DFT results

## Th3P4-type Th₃Sb₄
r²SCAN+rVV10 shifted to the HSE06 gap results
static refractive index n(0): 5.02
optical permittivity ε_opt: 25.2
index of refraction n for 589 nm light: 4.81
E_onset (direct absorption, α = 1/μm): 0.63 eV
calculated onset–gap separation (E_onset − E_gap): 0.39 eV
E_onset (direct absorption, α = 10/μm): 0.95 eV

## Hf₇SiO₁₆ [P1, No. 1]
HSE results
calculated bandgap: 6.10 eV